intermetallic V₂Rh₃In (space group P4/mmm, No. 123)
functional: DFT-r2SCAN
second-order elastic constant C11: 378 GPa
second-order elastic constant C12: 75.9 GPa
second-order elastic constant C13: 158 GPa
second-order elastic constant C33: 299 GPa
second-order elastic constant C44: 98.9 GPa
second-order elastic constant C66: 62.4 GPa

yttrium nickel silicide (Y₃Ni₂Si₄) (space group C2/m, No. 12)
functional: DFT-r2SCAN
second-order elastic constant C11: 177 GPa
second-order elastic constant C12: 81.9 GPa
second-order elastic constant C13: 60.4 GPa
second-order elastic constant C22: 206 GPa
second-order elastic constant C23: 82.5 GPa
second-order elastic constant C33: 193 GPa

calcium magnesium nickel arsenide (Ca₂MgNi₃As₄) (space group P-4m2, No. 115)
functional: DFT-r2SCAN
second-order elastic constant C11: 136 GPa
second-order elastic constant C12: 62.0 GPa
second-order elastic constant C13: 69.0 GPa
second-order elastic constant C33: 153 GPa
second-order elastic constant C44: 49.8 GPa
second-order elastic constant C66: 32.8 GPa

praseodymium gold silicide (PrAu₂Si₂) (space group I4/mmm, No. 139)
functional: DFT-r2SCAN
second-order elastic constant C11: 191 GPa
second-order elastic constant C12: 60.4 GPa
second-order elastic constant C13: 98.7 GPa
second-order elastic constant C33: 199 GPa
second-order elastic constant C44: 73.9 GPa
second-order elastic constant C66: 37.6 GPa

sodium tin chloride (NaSn₂Cl₅) (space group Pnnm, No. 58)
functional: r2SCAN+rVV10
second-order elastic constant C44: 11.6 GPa
second-order elastic constant C55: 12.9 GPa
second-order elastic constant C66: 15.4 GPa

lithium cobalt manganese oxide (Li₂CoMn₃O₈) (space group R-3m, No. 166)
functional: r2SCAN+U
second-order elastic constant C11: 268 GPa
second-order elastic constant C12: 80.4 GPa
second-order elastic constant C13: 60.5 GPa
second-order elastic constant C33: 195 GPa
second-order elastic constant C44: 48.4 GPa
second-order elastic constant C14: 13.5 GPa

RbMnP2O7 (space group P21/c)
functional: r2SCAN+U
second-order elastic constant C11: 90.0 GPa
second-order elastic constant C12: 38.3 GPa
second-order elastic constant C13: 27.5 GPa
second-order elastic constant C22: 129 GPa
second-order elastic constant C23: 28.7 GPa
second-order elastic constant C33: 111 GPa

Ag6TaVSe8 (space group P-4m2)
functional: r2SCAN+rVV10
second-order elastic constant C11: 34.8 GPa
second-order elastic constant C12: 24.5 GPa
second-order elastic constant C13: 12.4 GPa
second-order elastic constant C33: 46.9 GPa
second-order elastic constant C44: 5.1 GPa
second-order elastic constant C66: 17.1 GPa